Simulation summary

Co in P6₃/mmc, No. 194, decohesion at a (0001) layer of hafnium atoms substituting for cobalt, 4.78 Hf atoms/nm² (1 per 4 primitive surface cells), charge-neutral supercell, cleaved between atomic layers 1.98 Å apart / GGA-PBEsol (remark: this method missed its lab check) / change in relaxed ideal work of fracture per Hf atom (energy at the new surface minus that in the bulk, negative if embrittling): -0.87 eV / relative change in relaxed work of separation with respect to the pure crystal: -13.2 %